Simulation summary

When the etch step (*N)2(*NH)SiCl + HF(g) → (*N)2SiClF···*NH2 (HF adding across the Si-N back bond (to *NH)) on β-Si3N4(0001) with NH2 and NH coverages of 6.0 and 6.0 nm⁻² (A_cell = 1.50 nm²) is calculated with r²SCAN+rVV10 (remark: this method missed its lab check on barriers), the energy barrier from the adsorbed reactants to the transition state is 1.50 eV, the transition-state energy relative to the separated reactants is 0.75 eV and the activation energy of the reverse reaction is 0.57 eV. When the etch step (*Si)3Si• + F2(g) → (*Si)3SiF + F(g) (the dangling bond taking F from F2) on Si(111) with a monolayer of H (one on each outermost Si atom) (A_cell = 1.15 nm²) is calculated with r²SCAN+rVV10 (remark: this method missed its lab check on barriers; no saddle was found; semilocal DFT tends to lower or remove radicals' barriers), the activation energy E_a referenced to the path's starting point is 0.00 eV. We ran HSE06-D3(BJ)//r²SCAN+rVV10 on the reaction O-H* + HfCpCl3 → O-HfCl3* + CpH (HfCpCl3 = trichloro(cyclopentadienyl)hafnium) on OH-terminated amorphous SiO2 (4.1 OH nm⁻²) (in-plane cell area 1.45 nm²) (remark: r2SCAN+rVV10 missed its lab check on barriers; one patch of a glass that a learned potential made; the adsorbed and transition states count from slightly different forms of the surface; the reference surface relaxed to a lower form; the slab has a lower form) and found that its E_a from the adsorbed state is 1.19 eV. When the reaction CHO2* + H* → HCOOH at a full inhibitor layer of HCOOH (bound by HCOOH + OH* → CHO2* + H2O; 4.5 per nm²) on OH-terminated amorphous Al2O3 (7.2 OH nm⁻²) (in-plane cell area 1.11 nm²) is calculated with optB88-vdW//r²SCAN+rVV10 (remark: r2SCAN+rVV10 missed its lab check on layers' densities and losses; one patch of a glass that a learned potential made; other bonds change too; the slab has a lower form), the activation energy E_a is 1.01 eV, the reaction energy to the adsorbed products is 0.90 eV, the reaction energy with products at infinite separation is 1.43 eV and the desorption energy E_des of the gas-phase product is 0.53 eV. When the reaction SiH3CH3(g) → SiH2CH3* + H* (dissociative adsorption) at the two atoms of one dimer (bare Si and bare Si) on clean Si-terminated Ge(001)-(2×1) (in-plane supercell area 2.56 nm²) is calculated with r²SCAN+rVV10 (remark: this method missed its lab check on barriers), the activation barrier from the adsorbed state is 0.27 eV, the transition-state energy relative to the separated reactants is -0.33 eV, the reverse reaction barrier is 2.02 eV and the overall energy barrier (largest rise from any state to a later one) is 0.27 eV. When the reaction O-H* + MoF6 → O-MoF5* + HF (first ligand exchange) on hydroxylated monoclinic HfO2(-111) with 2.3 terminal and 2.3 bridging OH/nm² (in-plane supercell area 1.31 nm²) is calculated with r²SCAN+rVV10 (remark: this method missed its lab check on barriers; other bonds change too), the activation barrier from the adsorbed state is 0.92 eV, the transition-state energy relative to the separated reactants is -1.97 eV and the reverse activation energy from the adsorbed products is 0.54 eV. When the reaction Si(nPr)Cl3 → Si(nPr)Cl2* + Cl* (Si(nPr)Cl3 = trichloro(propyl)silane) on bare TiN(100) slab (in-plane cell area 1.16 nm²) is calculated with rev-vdW-DF2//r²SCAN+rVV10 (remark: r2SCAN+rVV10 missed its lab check on barriers), the E_a from the adsorbed state is 0.18 eV and the transition-state energy relative to the separated reactants is -1.45 eV.